| crystal | symmetry | system | functional | result | lab value |
|---|---|---|---|---|---|
| hexagonal NbB2 | - | - | PBEsol | electrical resistivity at 300 K 8.6 micro-ohm cm | resistivity = 32 μΩ cm (hexagonal) |
| Pd2AsTe | P-6m2, no. 187 | - | r²SCAN | total magnetic moment per atom 0.00 Bohr magnetons per atom | - |
| BaAgZn | P63/mmc | (10-12) surface | r²SCAN | electron work function 2.65 eV | - |
| CrAs(20-21) surface | P6_3/mmc, no. 194 | - | r²SCAN | electron work function 4.77 eV | - |
| Ca3Ga2O6(101) surface | I4/mmm, no. 139 | - | r2SCAN+rVV10 | surface energy σ 1.04 J m-2 | - |
| Sr2BeO3 | C2/c, no. 15 | - | r²SCAN | rigidity modulus 45 GPa; modulus of elasticity 114 GPa | - |
| Ti3AlC | P4/mbm, no. 127 | - | r²SCAN | ΔEf -0.67 eV per atom | - |
| Pr4Ge2Cl3 | P-3m1, no. 164 | - | rev-vdW-DF2 | V/N 28.2 Å³ per atom | - |